Crystal	System	Functional	Remark	ΔE_B(Al 2p3/2) relative to the substrate line [eV]	Initial-state part of BE(Al 2p3/2) − BE(substrate Al 2p3/2) [eV]	Al 2p3/2 core-level shift from the substrate line (final-state part only) [eV]
bare α-Al2O3(0001)	surface Al atom (bonded to 5 O; 1.5 Å below the adsorbate-free surface's top heavy atom) beside reacted SiMe3F (split into C2H6FSi (on Al and O) and CH3 (on Al)), coverage 0.73 per nm²	r²SCAN ΔSCF on r²SCAN+rVV10 geometries	its lab check passed, but had no case like this; other products may be lower	0.26	0.13	0.13